When TiNbRu2 (P4/mmm, tetragonal) is calculated with r²SCAN, the ΔHf is -0.56 eV/atom.